DFT results

CsCl-type MgY | HSE | density of states within about 0.4 eV of the Fermi level: 0.854 states/eV per atom
CaIMgSb, 2D form | r2SCAN+D3(BJ) | formation energy: -1.3 eV per atom
GeSiWZr2 in Pmc2_1, 2/2 SL | MGGAC | theoretical band gap: 0.0 eV
Ba2LiCuAs2 in Amm2, 2 + 2 superlattice | PET-MAD-S 1.6 (machine-learned potential) | formation energy: -1.0 eV per atom
CoGeZn in Amm2 | SCAN | density of states within about 0.4 eV of the Fermi level: 0.540 states/eV per atom
Cu4Ga2MnZn in P4/mmm | MACE-MPA-0 (machine-learned potential) | elastic constant C44: 61.89 GPa | Poisson's ratio (Hill average): 0.376 | longitudinal speed of sound in a polycrystal: 4.272 km/s | transverse speed of sound in a polycrystal: 1.907 km/s | elastic Debye temperature: 270.4 K
CoTa2 in I4/mcm | PET-OMat-S (machine-learned potential) | formation energy: -0.2 eV per atom
C2CrV4Zr in C2/m, 2/2 SL | GGA-PBEsol | volume: 11 Å³ per atom
As2In2SSe4Te in P3m1, 1/1 SL | r2SCAN+rVV10 (remark: doubtful) | electron effective mass: 0.26 electron masses
FeCo2Ir2ZnGa2 in P4/mmm, 2 + 2 superlattice | r²SCAN | volume: 13 Å³ per atom
Fe4GeSc4Si3 in Pm | r²SCAN (remark: doubtful: a missing or small moment may come from starting with too little spin, or none) | volume: 15 Å³ per atom
Sr6SnSiO2 in P4/mmm, 1 + 1 superlattice | HSE (remark: doubtful: the gap is so narrow that the bands may be inverted) | electron effective mass: 0.05 electron masses
HfFeIr2Co2AlGa in P-4m2, 1 + 1 superlattice | r²SCAN | magnetic moment: 0.8 μB per atom
As2Mg in I4_122 | GGA-PBEsol (remark: doubtful) | mean electronic relative permittivity: 11.97 | long-wavelength refractive index (mean over directions): 3.459
Co2CuSn in Amm2 | PET-OMat-S (machine-learned potential) | bulk modulus: 141 GPa
silver indium telluride in Pmn2_1 | r²SCAN | density of states within about 0.4 eV of the Fermi level: 0.067 states/eV per atom